α-cristobalite SiO2(101) with 4.9 single silanols per nm², reaction O-H* + SiH3(NiPr2) → O-SiH2(NiPr2)* + H2 (first ligand exchange), 1.63 nm² cell by r2SCAN+rVV10 → length of the new Si-O bond in the product 1.64 Å
Si(100)-(2×1) surface with one OH and one H per dimer and all OH groups aligned on one side of the row, reaction O-H* + SiMe3(NMe2) → O-SiMe3* + HNMe2 (SiMe3(NMe2) = (dimethylamino)trimethylsilane), A = 1.18 nm² per cell by r2SCAN+rVV10 → length of the new Si-O bond in the product 1.66 Å